DFT results

Within HSE12+SOC, a (010) slab of ZnCd2S2Te in Imm2, No. 44 (film thickness 4.2 Å) is found to have an electron affinity (EA) of 3.09 eV.
Within HSE12, a (010) slab of BaZnO2 (barium zinc oxide) in Pna21, No. 33 (film thickness 11.0 Å) is found to have an electron affinity (EA) of 0.95 eV.
Within DFT-r2SCAN, a (010) slab of SnPb4Se4Te in Cm, No. 8 (film thickness 8.7 Å) is found to have an electron affinity (EA) of 3.47 eV.
The (11-20) surface of KZn4P3 in R-3m (8.0 Å film) was studied in DFT-HSE06, where its electron affinity (EA) equals 2.82 eV.
A (010) slab of BiAgSrSe3 in P21/m, No. 11 (film thickness 4.2 Å) was studied in rev-vdW-DF2, where its electron affinity (EA) equals 3.67 eV.
The (101) surface of Ag2CdI4 in I-42m (11.3 Å film) was studied in TASK, where its electron affinity (EA) equals 2.80 eV.
A (100) slab of Ag2Ca3F8 in P2/m, No. 10 (film thickness 20.0 Å) was studied in DFT-r2SCAN, where its electron affinity (EA) equals 3.38 eV.
Within rVV10, a sheet of At2Br in C2 (3 layers) is found to have an electron affinity (EA) of 5.26 eV.
The (001) surface of ScAgSe2 in P212121 (19.6 Å film) was studied in r²SCAN-L, where its electron affinity (EA) equals 4.72 eV.
A (100) slab of ZnCd2Te3 in C2, No. 5 (film thickness 13.5 Å) was studied in GAM, where its electron affinity (EA) equals 3.83 eV.
A (100) slab of AlIn4PSb4 in Imm2, No. 44 (film thickness 8.9 Å) was studied in HLE17, where its electron affinity (EA) equals 4.59 eV.
A (10-11) slab of SnLiAs in R-3m, No. 166 (film thickness 10.8 Å) was studied in DFT-HSE06, where its electron affinity (EA) equals 3.02 eV.
A (10-11) slab of KNbO3 (potassium metaniobate) in R-3, No. 148 (film thickness 9.1 Å) was studied in rev-vdW-DF2, where its electron affinity (EA) equals 2.09 eV.
A (001) slab of OsSc4Cl4 in C2/c, No. 15 (film thickness 12.1 Å) was studied in DFT-PBEsol, where its electron affinity (EA) equals 3.35 eV.
Within HISS, a (110) slab of AlTlFr2F6 in Fm-3m, No. 225 (film thickness 9.6 Å) is found to have an electron affinity (EA) of 1.94 eV.
Within r²SCAN+rVV10, a (100) slab of RbIO2F2 (rubidium difluoroiodate) in Pca21, No. 29 (film thickness 8.4 Å) is found to have an electron affinity (EA) of 2.11 eV.
Within DFT-r2SCAN, a (010) film of CaMgO2 (about 9 Å thick, with Cu for the outermost Mg) is found to have an electron affinity (EA) of 3.26 eV.
A (001) slab of Ag2SrTe2 in C2/c, No. 15 (film thickness 6.8 Å) was studied in DFT (LDA), where its electron affinity (EA) equals 3.81 eV.
A (010) slab of Hg3STe2 in Cmc21, No. 36 (film thickness 11.5 Å) was studied in HISS, where its electron affinity (EA) equals 4.44 eV.
A sheet of GeSSe in Pmm2 (1 layer) was studied in r²SCAN+D3(BJ) (remark: doubtful), where its electron affinity (EA) equals 3.90 eV.
The (11-20) surface of LiRaFeF6 in P312 (10.6 Å film) was studied in DFT-HSE06, where its electron affinity (EA) equals 4.08 eV.
Within DFT (LDA), a neutral sulfur vacancy defect (site 2 of 5) in a sheet of Sn4GeS5Se5 (simulation box of 30 atoms) (remark: doubtful) is found to have an electron affinity (EA) of 5.44 eV.
A (010) slab of K2BC3N3 in Fdd2, No. 43 (film thickness 6.6 Å) was studied in DFT-r2SCAN, where its electron affinity (EA) equals 1.13 eV.
Within DFT-PBEsol, a (11-20) slab of Hg2NaRbBr6 in R-3, No. 148 (film thickness 10.7 Å) is found to have an electron affinity (EA) of 4.09 eV.